Simulation summary

RbBiS₂ (#166); GLLB-SC; electron effective mass: 0.31 m₀
GaBAsSb (R3m); r2SCAN; electron effective mass: 0.30 m₀
MgZn2Se3 (I-4m2); PW91; electron effective mass: 0.13 m₀
sinoite (Si₂N₂O); LDA; electron effective mass: 0.48 m₀
vacancy-ordered double perovskite Rb₂ZrCl₆; TPSS (remark: doubtful); electron effective mass: 1.99 m₀
beta-Li3N (P63/mmc); PBEsol+SOC; electron effective mass: 0.33 m₀
zinc-blende AlAs; LDA; electron effective mass: 0.31 m₀ [lab value: electron mass 0.71 m_e (low temperature)]
rutile GeO2 (P42/mnm); r2SCAN+D3(BJ); electron effective mass: 0.26 m₀
B₂NP (#156); PBE; electron effective mass: 0.41 m₀
otavite (CdCO₃) (#167); PBEsol; electron effective mass: 0.58 m₀
cubic perovskite CsCdF₃ (#221); PW91; electron effective mass: 0.41 m₀
CdAs₂ (#98); WC (remark: doubtful: the gap is so narrow that the bands may be inverted); electron effective mass: 0.20 m₀ [lab value: electron mass 0.2 m_e]